{"compound": "orthorhombic La2AgSe", "space_group": "Cmcm, #63", "method": "r2SCAN+rVV10", "maximum ρλ over the transport axes [×10⁻¹⁶ Ω m²]": 76.2}
{"compound": "VMoRh", "space_group": "P4/nmm", "method": "r²SCAN", "maximum ρλ over the transport axes [×10⁻¹⁶ Ω m²]": 27.8}
{"compound": "orthorhombic Mo3Rh4", "space_group": "Immm, #71", "method": "r²SCAN", "maximum ρλ over the transport axes [×10⁻¹⁶ Ω m²]": 15.9}
{"compound": "orthorhombic Ca2Pt2Sn", "space_group": "Immm, #71", "method": "r²SCAN", "maximum ρλ over the transport axes [×10⁻¹⁶ Ω m²]": 44.7}
{"compound": "RuPd8", "space_group": "I4/mmm", "method": "r²SCAN", "maximum ρλ over the transport axes [×10⁻¹⁶ Ω m²]": 9.49, "spin polarization P of the electric current [%]": 34}
{"compound": "YFe2Co9", "space_group": "P4/mbm", "method": "r²SCAN", "maximum ρλ over the transport axes [×10⁻¹⁶ Ω m²]": 14.7, "spin polarization P of the electric current [%]": 80}
{"compound": "Sr2Au6GeSi", "space_group": "Pmmn", "method": "r²SCAN", "maximum ρλ over the transport axes [×10⁻¹⁶ Ω m²]": 22.6}
{"compound": "tetragonal BaAu3Al4", "space_group": "P4/mmm, #123", "method": "r²SCAN", "maximum ρλ over the transport axes [×10⁻¹⁶ Ω m²]": 28.0}
{"compound": "orthorhombic YHf2N3", "space_group": "Immm, #71", "method": "r²SCAN", "maximum ρλ over the transport axes [×10⁻¹⁶ Ω m²]": 10.5}
{"compound": "orthorhombic HfNbB3", "space_group": "Cmcm, #63", "method": "r²SCAN", "maximum ρλ over the transport axes [×10⁻¹⁶ Ω m²]": 25.2}
{"compound": "monoclinic V6Mn2Al", "space_group": "C2/m, #12", "method": "r²SCAN", "maximum ρλ over the transport axes [×10⁻¹⁶ Ω m²]": 34.0}
{"compound": "tetragonal Nb3P", "space_group": "I-4, #82", "method": "r²SCAN", "maximum ρλ over the transport axes [×10⁻¹⁶ Ω m²]": 32.5}
{"compound": "tetragonal Ba2Zn3AlSn4", "space_group": "P-4m2, #115", "method": "r²SCAN", "maximum ρλ over the transport axes [×10⁻¹⁶ Ω m²]": 395}
{"compound": "tetragonal Sr2Ag3AuSb4", "space_group": "P-4m2, #115", "method": "r2SCAN+rVV10", "maximum ρλ over the transport axes [×10⁻¹⁶ Ω m²]": 123}
{"compound": "orthorhombic La2Pd6AsP", "space_group": "Pmmn, #59", "method": "r²SCAN", "maximum ρλ over the transport axes [×10⁻¹⁶ Ω m²]": 25.1}
{"compound": "Pd6Au3In", "space_group": "P21/m", "method": "r²SCAN", "maximum ρλ over the transport axes [×10⁻¹⁶ Ω m²]": 15.9}
{"compound": "tetragonal Ag2ZnAl3", "space_group": "P4/mmm, #123", "method": "r²SCAN", "maximum ρλ over the transport axes [×10⁻¹⁶ Ω m²]": 10.6}
{"compound": "rhombohedral Ca4Zn3Ge", "space_group": "R-3m, #166", "method": "r²SCAN", "maximum ρλ over the transport axes [×10⁻¹⁶ Ω m²]": 14.4}
{"compound": "SrCa2YPd", "space_group": "P4/mmm", "method": "r²SCAN", "maximum ρλ over the transport axes [×10⁻¹⁶ Ω m²]": 38.4}
{"compound": "monoclinic Y2AuGa3", "space_group": "Cm, #8", "method": "r²SCAN", "maximum ρλ over the transport axes [×10⁻¹⁶ Ω m²]": 24.2, "spin polarization P of the electric current [%]": 30}
{"compound": "tetragonal TaNb2Al2", "space_group": "P4/mbm, #127", "method": "r²SCAN", "maximum ρλ over the transport axes [×10⁻¹⁶ Ω m²]": 37.6}
{"compound": "hexagonal EuZnSi", "space_group": "P63/mmc, #194", "method": "r²SCAN", "maximum ρλ over the transport axes [×10⁻¹⁶ Ω m²]": 48.4, "spin polarization P of the electric current [%]": 57}
{"compound": "Ta6Nb", "space_group": "R-3", "method": "r²SCAN", "maximum ρλ over the transport axes [×10⁻¹⁶ Ω m²]": 5.48}
{"compound": "orthorhombic SrLaPd2In4", "space_group": "Amm2, #38", "method": "r²SCAN", "maximum ρλ over the transport axes [×10⁻¹⁶ Ω m²]": 21.0}
{"compound": "tetragonal Ga3Sn", "space_group": "I4/mmm, #139", "method": "r²SCAN", "maximum ρλ over the transport axes [×10⁻¹⁶ Ω m²]": 6.59}
{"compound": "tetragonal La2RhPt4Sn3", "space_group": "P-4m2, #115", "method": "r²SCAN", "maximum ρλ over the transport axes [×10⁻¹⁶ Ω m²]": 42.4}
{"compound": "tetragonal Y2AuZn3Ga4", "space_group": "P-4m2, #115", "method": "r²SCAN", "maximum ρλ over the transport axes [×10⁻¹⁶ Ω m²]": 20.0}
{"compound": "La2MnRh3Sn4", "space_group": "P-4m2", "method": "r²SCAN", "maximum ρλ over the transport axes [×10⁻¹⁶ Ω m²]": 55.9}
{"compound": "orthorhombic Y2PtCuGa4", "space_group": "Amm2, #38", "method": "r²SCAN", "maximum ρλ over the transport axes [×10⁻¹⁶ Ω m²]": 36.9}
{"compound": "Hf2TiTe4", "space_group": "C2/m", "method": "r2SCAN+rVV10", "maximum ρλ over the transport axes [×10⁻¹⁶ Ω m²]": 64.2}
{"compound": "rhombohedral SrMgAgZn", "space_group": "R3m, #160", "method": "r²SCAN", "maximum ρλ over the transport axes [×10⁻¹⁶ Ω m²]": 18.1}
{"compound": "La6ScMg", "space_group": "P4/mmm", "method": "r²SCAN", "maximum ρλ over the transport axes [×10⁻¹⁶ Ω m²]": 23.7}